Simulation summary

With DFT-r2SCAN, we obtain for ZrKPO5 [C2/c, no. 15] a length of lattice vector a of 7.025 Å, a lattice parameter b of 9.203 Å, a unit cell dimension c of 7.554 Å, a volumetric mass density of 3.648 g/cm^3, an avg. NN distance rNN of 1.772 Å and an angle between the a and c axes of the conventional cell of 115.9 degrees. Calculations on the barium chromium nickel arsenide BaCrNiAs2 [I-4m2, no. 119] with DFT-r2SCAN (remark: doubtful) yield a length of lattice vector a of 3.994 Å, a unit cell dimension c of 13.22 Å, a volumetric mass density of 6.266 g/cm^3, an avg. NN distance rNN of 2.625 Å, a shortest Ni nearest-neighbour distance of 2.426 Å and a maximum first-shell bond length around nickel of 2.426 Å.